- monoclinic ZnInGeAs3 [Cm]: HSE06 with spin-orbit coupling difference between the minimum direct gap and the fundamental gap (HSE06+SOC) 0.00 eV
- triclinic TeSe3O [P1]: HSE06 with spin-orbit coupling difference between the minimum direct gap and the fundamental gap (HSE06+SOC) 0.30 eV